Relaxed structures from a DFT study of an O vacancy near the interface of Al2O3 on In-terminated InAs(001)

They can include metastable forms and reference structures, such as a clean host or a free molecule. Learned potentials proposed many of the starting structures, and made any amorphous part.

A periodic cell (Al62As40H2In48O103, charge +1, net moment 1 μB), relaxed in HSE06:
255
Lattice="12.2171 0 0 0 12.2171 0 -0.1269 -0.2775 28.9809" pbc="T T T"
In 3.254 5.509 0.084
In 2.653 0.239 0.332
In 6.285 8.869 0.515
In 6.11 3.071 0.628
In 8.909 6.211 0.582
In 11.897 9.075 0.609
In 9.245 11.86 0.64
As 1.35 4.241 1.473
As 4.443 7.395 1.655
As 1.439 10.636 1.804
As 10.709 1.4 1.887
As 4.374 1.533 1.869
As 7.411 10.663 2.017
As 7.528 4.631 2.127
As 10.569 7.459 2.142
In 2.98 9.009 3.23
In 2.827 3.038 3.35
In 0.037 5.838 3.273
In 5.865 -0.017 3.449
In 9.122 2.969 3.383
In 5.886 6.094 3.497
In 9.007 9.086 3.481
In -0.005 12.121 3.453
As 1.48 7.473 4.805
As 7.537 1.442 4.88
As 10.684 4.438 4.902
As 4.389 4.483 4.932
As 4.433 10.524 4.878
As 10.609 10.603 4.924
As 1.461 1.454 4.959
As 7.484 7.565 4.981
In 5.992 2.955 6.407
In 9.082 5.977 6.37
In 12.135 8.983 6.363
In 2.964 12.081 6.425
In 9.047 12.113 6.432
In 12.116 2.915 6.486
In 2.933 6.027 6.48
In 5.99 9.09 6.485
As 4.507 1.384 7.942
As 7.547 4.466 7.916
As 10.598 7.477 7.923
As 1.423 10.54 7.904
As 10.567 1.401 7.978
As 1.421 4.455 7.985
As 4.514 7.513 7.99
As 7.538 10.598 7.992
In 3 9.09 9.444
In 12.108 12.049 9.438
In 2.965 2.905 9.46
In 9.035 2.942 9.476
In 12.063 5.926 9.497
In 6.04 5.952 9.501
In 9.066 9.001 9.455
In 6.023 12.122 9.533
As 1.482 7.478 10.851
As 1.412 1.371 10.971
As 4.521 4.371 11.002
As 7.576 7.466 11.026
As 10.611 10.521 10.964
As 4.479 10.6 11.039
As 7.548 1.447 11.054
As 10.554 4.389 11.077
In 2.944 5.948 12.392
In 0.016 8.985 12.374
In 6.007 8.994 12.505
In 9.1 12.072 12.473
In 2.959 -0.048 12.555
In 12.086 2.802 12.56
In 6.004 2.9 12.649
In 9.101 5.98 12.626
As 4.373 7.483 13.932
As 10.838 7.476 13.929
As 7.505 10.616 13.942
As 1.423 4.428 13.953
As 1.424 10.552 13.971
As 10.661 1.195 14.172
As 4.47 1.355 14.222
As 7.472 4.501 14.199
In 9.229 9.137 15.183
In 8.779 2.542 15.361
In 3.154 3.248 15.477
In 2.952 9.139 15.53
In 0.024 5.921 15.563
In 5.725 5.958 15.617
H 8.303 7.674 15.705
In 12.026 11.652 15.715
In 5.916 11.835 15.717
O 7.225 1.286 16.011
O 4.763 10.033 16.144
O 11.016 9.89 16.279
O 4.011 4.941 16.496
O 10.981 5.123 16.866
O 6.412 7.476 16.915
O 1.42 6.668 17.024
O 1.208 0.037 17.214
O 3.789 7.638 17.2
Al 5.186 8.686 17.214
O 2.308 2.622 17.287
O 8.307 9.769 17.275
O 8.997 2.604 17.405
O 1.78 9.579 17.484
Al 3.057 6.034 17.566
Al 7.981 8.021 17.581
O 9.781 7.709 17.661
Al 7.318 1.297 17.771
O 11.481 1.724 17.792
Al 9.862 5.946 17.825
O 6.087 -0.007 17.939
Al 0.936 1.636 17.942
O 8.231 5.307 17.856
Al 10.791 9.163 17.863
Al 1.389 8.03 18.163
Al 1.897 11.112 18.363
O 8.706 0.412 18.465
Al 8.32 3.737 18.547
Al 8.689 10.902 18.54
O 5.718 9.528 18.62
Al 10.023 1.696 18.716
O 6.835 2.756 18.72
O 10.451 10.617 18.813
Al 2.921 3.129 18.864
O 12.044 8.427 18.938
O 3.479 11.445 18.853
O 2.638 4.866 18.991
Al 5.143 11.153 18.962
O 7.579 7.667 19.32
O 5.537 5.109 19.365
O 2.426 7.329 19.405
O 1.636 2.132 19.608
O 10.055 5.856 19.578
O 4.306 2.487 19.748
O 0.815 11.515 19.847
O 9.304 3.035 19.859
Al 5.768 3.495 19.88
Al 6.418 6.455 19.885
O 8.062 10.179 19.973
Al 11.224 11.481 20.139
Al 6.6 9.106 20.201
O 10.679 0.911 20.304
O 0.242 6.164 20.416
O 5.317 7.75 20.434
Al 1.973 5.726 20.471
O 11.643 3.365 20.588
Al 11.17 4.996 20.603
Al 11.668 7.812 20.594
Al 3.608 7.869 20.588
O 5.573 10.719 20.75
Al 9.114 6.561 20.929
O 9.923 8.112 21.031
Al 0.981 2.822 21.107
O 7.505 5.95 21.233
O 3.03 9.382 21.241
Al 4.295 1.463 21.273
Al 1.548 -0.055 21.378
Al 10.197 2.368 21.368
Al 8.954 9.709 21.445
O 3.311 -0.009 21.481
O 6.003 1.039 21.544
O 10.62 10.523 21.516
O 6.293 3.504 21.596
O 3.116 6.519 21.615
O 1.753 4.309 21.659
O 7.392 8.759 21.943
Al 4.126 10.625 21.899
O 10.139 5.43 21.985
O 0.324 8.297 21.989
O 0.866 1.395 22.126
Al 6.641 11.756 22.224
O 8.835 1.634 22.263
O 3.666 2.615 22.385
O 0.86 10.938 22.416
O 8.291 11.12 22.39
Al 1.699 9.355 22.484
Al 7.195 2.246 22.65
Al 7.049 5.245 22.78
O 11.021 3.01 23.028
Al 4.962 3.522 22.95
O 5.26 5.239 23.031
Al 4.019 6.489 23.111
Al 11.451 10.783 23.071
O 5.376 10.984 23.158
O 4.859 7.965 23.322
Al 9.013 0.2 23.428
O 8.035 3.939 23.421
Al 6.576 8.209 23.406
O 10.883 0.224 23.49
Al 1.662 4.638 23.46
O 0.291 5.682 23.531
Al 10.778 5.022 23.63
O 3.009 10.44 23.562
Al 12.112 1.704 23.663
O 7.211 0.644 23.754
O 1.855 8.261 23.824
O 7.304 6.637 23.934
Al 0.09 7.544 23.852
O 5.977 2.69 24.059
O 11.538 9.431 24.181
O 1.162 3.178 24.277
O 3.014 5.576 24.29
O 10.571 6.796 24.268
Al 4.236 11.372 24.395
O 4.372 0.723 25.039
O 6.616 9.112 24.985
O 8.942 11.393 24.968
Al 8.296 3.677 25.128
Al 2.598 9.285 25.084
Al 6.357 1.34 25.247
O 9.976 4.315 25.249
O 0.596 0.985 25.267
Al 7.48 10.55 25.536
Al 7.204 6.429 25.722
O 0.457 7.681 25.722
O 4.218 10.241 25.737
O 8.067 2.09 25.866
Al 1.291 2.544 25.902
Al 3.588 6.186 25.944
O 3.442 7.958 25.919
Al 11.956 9.352 25.924
Al 10.338 6.953 25.98
O 1.408 10.286 25.996
O 7.103 4.666 26.063
Al 5.129 8.576 26.079
O 5.553 6.832 26.226
O 6.401 11.811 26.162
O 8.625 7.13 26.431
Al 0.642 11.87 26.443
O 11.362 10.983 26.478
Al 4.021 1.433 26.608
O 5.541 2.314 26.644
Al 9.678 11.236 26.579
Al 5.509 4.079 26.729
O 2.742 2.494 26.766
Al 10.836 4.132 26.815
O 10.621 8.492 26.829
O 0.114 3.227 26.986
O 11.384 5.802 26.958
O 8.377 10.052 26.959
Al 5.09 11.048 27.09
O 2.334 5.787 27.15
Al 0.748 6.698 27.164
Al 8.635 1.849 27.573
O 4.003 0.017 27.733
O 9.438 0.285 27.715
O 5.513 9.441 27.664
O 9.979 2.972 27.829
Al 9.059 8.645 27.755
O 0.935 0.469 28.007
H 9.178 5.172 28.083
O 4.973 4.307 28.4
O 0.836 7.639 28.574
O 7.457 1.699 28.803
In 11.888 2.155 28.796
O 7.948 7.777 28.874
O 10.001 9.77 28.954

A periodic cell (Al62As40H2In48O103), relaxed in HSE06:
255
Lattice="12.2171 0 0 0 12.2171 0 -0.1269 -0.2775 28.9809" pbc="T T T"
In 3.307 5.435 0.1
In 2.694 0.121 0.328
In 6.365 8.762 0.418
In 6.108 2.98 0.522
In 9.01 6.163 0.577
In 11.978 8.965 0.563
In 9.31 11.735 0.573
As 1.388 4.181 1.484
As 4.516 7.338 1.636
As 4.41 1.462 1.847
As 1.476 10.545 1.808
As 10.725 1.301 1.869
As 7.562 4.555 2.028
As 7.465 10.564 1.965
As 10.639 7.422 2.167
In 3.049 8.941 3.214
In 9.148 2.917 3.32
In 2.88 2.979 3.333
In 0.093 5.779 3.272
In 5.97 6.033 3.448
In 0.04 12.06 3.435
In 5.931 12.134 3.388
In 9.058 9.045 3.471
As 7.572 1.398 4.847
As 1.529 7.429 4.802
As 1.499 1.405 4.945
As 4.448 4.445 4.904
As 10.705 4.38 4.874
As 4.486 10.488 4.855
As 10.648 10.567 4.927
As 7.531 7.517 4.966
In 6.033 2.914 6.379
In 9.124 5.931 6.352
In 12.181 8.946 6.35
In 3.01 12.041 6.405
In 9.082 12.089 6.413
In 12.148 2.876 6.462
In 2.989 5.985 6.458
In 6.034 9.053 6.46
As 4.537 1.362 7.93
As 7.575 4.435 7.905
As 10.629 7.448 7.909
As 1.455 10.518 7.896
As 10.592 1.38 7.97
As 1.451 4.428 7.963
As 4.546 7.494 7.976
As 7.566 10.577 7.977
In 2.99 2.884 9.446
In 9.099 8.986 9.435
In 3.031 9.07 9.434
In 12.133 12.033 9.426
In 9.066 2.926 9.473
In 6.067 5.934 9.482
In 12.099 5.907 9.482
In 6.054 12.108 9.521
As 1.501 7.472 10.848
As 1.417 1.372 10.966
As 4.524 4.379 10.988
As 7.597 7.461 11.006
As 10.633 10.511 10.96
As 4.494 10.601 11.031
As 7.57 1.439 11.055
As 10.581 4.385 11.074
In 2.948 5.946 12.406
In 0.043 8.987 12.377
In 2.951 -0.058 12.545
In 6.022 8.988 12.483
In 9.124 12.065 12.477
In 12.108 2.81 12.578
In 6.018 2.922 12.623
In 9.123 5.988 12.609
As 4.37 7.512 13.916
As 10.855 7.483 13.928
As 7.52 10.602 13.932
As 1.408 4.459 13.995
As 1.424 10.559 14.001
As 10.689 1.189 14.188
As 4.429 1.42 14.174
As 7.483 4.527 14.174
In 9.268 9.154 15.196
In 8.788 2.56 15.324
In 3.159 3.303 15.522
In 0.016 5.974 15.624
In 5.745 6.006 15.592
In 2.934 9.135 15.569
In 5.875 11.902 15.595
H 8.388 7.659 15.715
In 12.062 11.663 15.79
O 7.21 1.326 15.92
O 4.709 10.125 16.157
O 11.069 9.884 16.309
O 4.009 5.032 16.46
O 6.43 7.581 16.805
O 11.057 5.17 17.002
O 1.432 6.807 17.023
O 3.812 7.718 17.197
Al 5.211 8.765 17.184
O 8.363 9.79 17.237
O 1.323 0.077 17.255
O 2.317 2.682 17.33
O 8.896 2.642 17.381
Al 3.066 6.12 17.546
Al 7.993 8.036 17.555
O 1.805 9.658 17.564
Al 7.223 1.39 17.689
O 11.414 1.637 17.747
O 9.797 7.732 17.705
O 5.88 0.18 17.775
O 8.226 5.342 17.787
Al 0.894 1.673 17.897
Al 9.854 5.968 17.892
Al 10.781 9.198 17.908
Al 1.372 8.115 18.234
O 8.573 0.438 18.403
Al 8.184 3.783 18.524
O 5.79 9.654 18.544
Al 8.702 10.937 18.503
Al 1.908 11.156 18.479
Al 9.922 1.716 18.682
O 6.66 2.827 18.653
O 10.457 10.705 18.788
O 2.58 4.971 18.921
Al 5.186 11.259 18.856
Al 2.822 3.225 18.967
O 12.032 8.517 19.022
O 3.484 11.293 19.25
O 5.523 5.212 19.338
O 7.502 7.726 19.253
O 1.501 2.151 19.54
O 2.411 7.442 19.464
O 9.95 5.881 19.648
O 9.126 3.003 19.815
Al 6.366 6.556 19.927
O 8.123 10.176 19.925
O 0.758 11.601 19.852
Al 5.71 3.609 19.952
O 4.123 2.763 20.085
Al 6.626 9.179 20.145
Al 11.165 11.537 20.166
O 10.559 0.951 20.291
Al 1.952 5.774 20.444
O 0.209 6.235 20.43
O 5.273 7.909 20.387
O 11.43 3.416 20.493
Al 11.133 5.08 20.628
O 5.708 11 20.593
Al 11.669 7.898 20.693
Al 3.579 7.955 20.7
Al 0.73 2.812 20.962
Al 9.098 6.59 21.068
O 9.919 8.146 21.11
Al 9.991 2.405 21.346
O 7.45 6.081 21.27
O 3.03 9.519 21.338
Al 4.055 10.992 21.303
Al 1.448 0.037 21.392
O 1.695 4.196 21.417
O 6.461 3.673 21.527
Al 8.894 9.777 21.47
O 3.166 0.341 21.566
O 3.133 6.483 21.579
O 10.573 10.571 21.551
Al 4.107 1.91 21.738
O 5.752 1.254 21.783
O 7.368 8.798 21.898
O 10.142 5.447 22.049
O 0.706 1.461 22.07
O 0.375 8.279 22.102
O 8.661 1.68 22.289
O 8.129 11.198 22.329
Al 6.44 11.874 22.287
O 0.842 10.969 22.366
Al 6.999 2.394 22.705
Al 6.904 5.145 22.704
Al 1.745 9.381 22.651
O 4.97 11.039 22.891
O 3.441 3.041 22.958
O 10.925 3.019 22.978
O 5.188 5.323 23.142
Al 11.458 10.842 23.1
Al 3.803 6.627 23.212
Al 1.858 4.234 23.285
O 4.874 7.969 23.311
Al 8.888 0.23 23.39
O 0.473 5.413 23.397
Al 6.589 8.135 23.355
O 10.798 0.273 23.458
O 7.944 3.92 23.49
Al 10.905 4.877 23.6
O 2.158 7.855 23.646
Al 12.006 1.693 23.656
O 7.076 0.599 23.798
Al 0.376 7.216 23.757
O 7.351 6.586 23.896
Al 4.556 3.943 24.043
O 2.572 10.248 23.994
O 5.847 2.717 24.19
O 11.699 9.556 24.228
O 1.004 3.014 24.271
O 3.044 5.304 24.288
O 10.877 6.698 24.256
Al 4.018 11.149 24.341
O 6.681 9.096 24.892
O 8.932 11.386 24.899
O 4.338 0.5 25.056
Al 8.326 3.64 25.155
O 0.552 0.823 25.29
Al 6.331 1.268 25.297
O 10.026 4.292 25.253
Al 2.386 8.908 25.256
Al 7.503 10.502 25.512
Al 7.282 6.345 25.679
O 0.807 7.73 25.654
O 4.344 10.094 25.703
O 8.086 2.033 25.862
Al 1.25 2.377 25.887
Al 10.426 6.804 25.919
O 3.543 7.724 25.891
Al 11.998 9.31 25.944
Al 3.778 5.923 25.979
Al 5.189 8.494 26.001
O 7.19 4.601 26.149
O 6.483 11.762 26.233
O 5.72 6.823 26.287
O 1.424 10.114 26.326
O 8.743 7.041 26.35
O 11.355 10.913 26.517
Al 9.696 11.237 26.485
Al 0.667 11.748 26.52
Al 4.007 1.277 26.594
O 5.529 2.165 26.726
O 2.736 2.355 26.678
Al 5.5 3.978 26.651
Al 10.902 4.078 26.818
O 11.587 5.722 26.819
O 10.78 8.314 26.799
O 8.504 9.952 26.858
O 0.141 3.115 27.009
Al 5.124 10.952 27.035
Al 0.911 6.63 27.116
O 2.441 5.667 27.163
Al 8.658 1.796 27.563
O 5.594 9.363 27.635
O 4.005 -0.124 27.738
O 9.455 0.226 27.684
Al 9.167 8.539 27.664
O 10.001 2.924 27.814
O 0.95 0.399 28.061
H 9.567 5.224 28.122
O 4.986 4.223 28.367
O 0.925 7.498 28.576
O 7.534 1.635 28.839
In 11.902 2.07 28.802
O 8.045 7.682 28.796
O 10.075 9.636 28.914

A periodic cell (Al62As40H2In48O103), relaxed in HSE06:
255
Lattice="12.2171 0 0 0 12.2171 0 -0.1269 -0.2775 28.9809" pbc="T T T"
O 8.286 8.086 0.005
In 3.246 5.452 0.055
In 6.303 8.581 0.21
In 2.663 0.292 0.345
In 6.129 3.036 0.57
In 9.049 6.195 0.608
In 11.929 9.16 0.6
In 9.139 11.877 0.623
As 1.348 4.187 1.458
As 4.46 7.338 1.612
As 1.492 10.66 1.817
As 10.687 1.356 1.878
As 4.427 1.513 1.889
As 7.338 10.498 1.88
As 7.582 4.591 2.074
As 10.672 7.484 2.152
In 3.049 8.995 3.191
In 2.852 3.013 3.335
In 0.099 5.813 3.262
In 9.149 2.954 3.376
In 5.925 6.045 3.439
In 8.993 9.083 3.4
In -0.003 12.105 3.446
In 5.947 12.108 3.375
As 7.564 1.395 4.849
As 1.54 7.458 4.787
As 1.476 1.434 4.95
As 10.716 4.428 4.889
As 4.425 4.459 4.913
As 7.513 7.532 4.937
As 4.475 10.507 4.865
As 10.614 10.561 4.895
In 9.103 5.959 6.345
In 12.161 8.955 6.325
In 6.018 2.911 6.372
In 2.987 12.054 6.399
In 9.074 12.083 6.409
In 12.138 2.899 6.474
In 2.978 6.007 6.463
In 6.024 9.053 6.451
As 4.528 1.355 7.928
As 7.57 4.433 7.891
As 10.626 7.453 7.906
As 1.442 10.513 7.883
As 10.589 1.375 7.964
As 1.453 4.436 7.971
As 4.549 7.492 7.983
As 7.562 10.566 7.976
In 2.988 2.877 9.445
In 9.091 8.974 9.438
In 3.021 9.067 9.426
In 12.128 12.022 9.42
In 9.052 2.913 9.46
In 6.069 5.92 9.482
In 12.09 5.903 9.482
In 6.043 12.089 9.515
As 1.508 7.456 10.845
As 1.429 1.345 10.961
As 7.565 1.417 11.045
As 4.542 4.346 10.99
As 7.597 7.441 11.016
As 10.633 10.495 10.956
As 4.497 10.574 11.034
As 10.572 4.365 11.062
In 2.978 5.932 12.386
In 0.036 8.958 12.369
In 2.966 -0.08 12.55
In 12.103 2.78 12.549
In 6.027 8.967 12.502
In 9.115 12.039 12.467
In 6.017 2.873 12.638
In 9.115 5.95 12.615
As 1.436 4.419 13.938
As 4.405 7.455 13.943
As 10.845 7.454 13.922
As 7.516 10.595 13.948
As 1.445 10.512 13.981
As 10.678 1.166 14.162
As 4.466 1.344 14.214
As 7.483 4.473 14.195
In 9.217 9.088 15.193
In 8.782 2.502 15.344
In 3.159 3.248 15.475
In 0.039 5.913 15.553
In 5.757 5.936 15.648
In 2.966 9.095 15.556
H 8.286 7.633 15.689
In 12.028 11.61 15.71
In 5.897 11.818 15.705
O 7.222 1.253 15.991
O 4.781 10.007 16.147
O 11.002 9.865 16.282
O 4.012 4.942 16.502
O 11.043 5.088 16.886
O 1.426 6.691 17.009
O 6.433 7.45 16.962
O 1.199 0.026 17.208
O 3.811 7.639 17.2
Al 5.216 8.676 17.232
O 2.282 2.622 17.268
O 8.362 9.699 17.331
O 8.969 2.579 17.389
O 1.766 9.573 17.485
Al 3.056 6.046 17.567
O 9.793 7.657 17.656
Al 7.996 7.953 17.651
Al 7.292 1.284 17.753
O 11.443 1.686 17.784
O 8.244 5.282 17.763
Al 9.882 5.895 17.807
O 6.054 -0.01 17.924
Al 0.903 1.631 17.913
Al 10.738 9.16 17.871
Al 1.35 8.035 18.172
Al 1.88 11.104 18.367
O 8.667 0.394 18.464
Al 8.279 3.729 18.511
O 5.779 9.535 18.615
Al 8.676 10.887 18.566
Al 9.984 1.683 18.714
O 6.783 2.757 18.667
O 10.439 10.626 18.825
Al 2.884 3.13 18.855
O 12.013 8.444 18.949
O 3.47 11.408 18.851
O 2.62 4.873 18.974
Al 5.137 11.141 18.967
O 5.56 5.113 19.367
O 2.406 7.337 19.398
O 7.618 7.594 19.408
O 1.583 2.136 19.57
O 9.982 5.821 19.569
O 4.263 2.488 19.747
O 9.225 3.007 19.84
Al 5.739 3.484 19.864
O 0.799 11.52 19.85
Al 6.37 6.453 19.991
O 8.054 10.167 20.002
Al 6.579 9.123 20.247
Al 11.21 11.492 20.151
O 10.638 0.915 20.31
O 0.199 6.186 20.399
O 5.279 7.78 20.401
O 11.566 3.386 20.535
Al 1.936 5.732 20.452
Al 11.121 5.027 20.62
Al 11.652 7.841 20.616
Al 3.571 7.88 20.611
O 5.544 10.699 20.752
Al 9.034 6.603 20.88
Al 0.894 2.816 21.049
O 9.907 8.126 21.034
O 2.99 9.399 21.244
Al 4.277 1.49 21.303
Al 1.54 -0.054 21.379
Al 10.14 2.386 21.357
O 7.444 6.015 21.364
O 3.3 0.003 21.493
Al 8.942 9.725 21.482
O 10.618 10.528 21.531
O 5.978 1.027 21.551
O 6.23 3.48 21.569
O 1.689 4.29 21.593
O 3.083 6.509 21.604
Al 4.112 10.623 21.909
O 10.076 5.463 21.977
O 0.337 8.295 22.006
O 7.369 8.793 21.991
O 0.831 1.401 22.086
O 8.791 1.678 22.29
Al 6.635 11.788 22.285
O 3.642 2.656 22.4
O 0.859 10.953 22.434
O 8.29 11.153 22.411
Al 1.7 9.369 22.534
Al 7.146 2.281 22.645
Al 4.947 3.584 22.932
O 10.987 3.014 22.981
Al 7.021 5.414 22.965
O 5.231 5.301 23.054
Al 3.942 6.533 23.141
Al 11.448 10.807 23.086
O 4.824 8.012 23.196
O 5.352 11.002 23.17
Al 1.59 4.603 23.39
Al 8.996 0.238 23.462
O 10.866 0.247 23.487
O 7.987 4.053 23.475
O 0.233 5.667 23.462
Al 6.509 8.31 23.469
Al 12.094 1.719 23.635
Al 10.713 5.045 23.619
O 3.012 10.411 23.576
O 7.185 0.661 23.781
Al 0.09 7.52 23.821
O 1.893 8.214 23.838
O 5.958 2.718 24.027
O 7.199 6.769 24.138
O 1.075 3.167 24.241
O 2.897 5.531 24.211
O 11.578 9.434 24.167
O 10.56 6.817 24.258
Al 4.213 11.373 24.419
O 4.339 0.735 25.049
O 6.553 9.244 25.012
O 8.947 11.441 25.006
Al 2.703 9.195 25.101
O 0.644 0.957 25.226
Al 8.243 3.766 25.183
Al 6.335 1.416 25.261
O 9.958 4.331 25.254
Al 7.473 10.632 25.593
O 0.423 7.627 25.693
O 3.666 7.797 25.822
O 4.187 10.251 25.783
O 8.032 2.149 25.871
Al 1.238 2.547 25.871
Al 3.482 5.936 25.922
Al 12.025 9.364 25.902
Al 7.289 6.555 25.958
Al 10.467 7.011 25.982
O 1.47 10.221 25.997
O 7.093 4.775 26.135
O 6.389 11.899 26.198
Al 5.206 8.646 26.262
O 11.418 11.01 26.404
Al 0.713 11.853 26.415
O 8.799 7.172 26.509
Al 3.986 1.556 26.571
O 5.494 2.443 26.596
Al 9.735 11.218 26.601
O 2.696 2.605 26.713
Al 5.376 4.264 26.7
Al 10.79 4.145 26.832
O 10.719 8.561 26.843
O 6.065 7.286 26.945
O 0.034 3.173 26.957
O 11.387 5.8 26.998
O 8.399 10.052 26.968
Al 5.037 11.189 27.102
O 2.214 5.751 27.162
Al 0.721 6.712 27.195
Al 8.618 1.831 27.555
O 3.947 0.16 27.713
O 9.486 0.3 27.7
O 9.926 2.984 27.849
Al 9.152 8.66 27.76
O 5.428 9.658 27.786
O 0.955 0.462 27.984
H 9.201 5.154 28.086
O 4.956 4.26 28.459
O 0.857 7.75 28.527
O 7.446 1.577 28.785
In 11.824 2.091 28.758
O 10.07 9.868 28.907
